Simulation summary

r2SCAN+rVV10 predicts that an F atom (bonded to 2 Zn of the surface) of reacted HF (split into F (on Zn) and H (on O)) on clean (10-10) surface of wurtzite ZnO (adsorbed at a surface density of 0.75 × 10¹⁴ per cm²) (remark: other products may be lower) has a shortest F–Zn bond length to the surface of 1.94 angstrom, a max. F-Zn bond length (adsorbate-substrate) of 2.07 angstrom and a z coordinate relative to the highest non-hydrogen atom of the slab without adsorbate of 1.4 angstrom.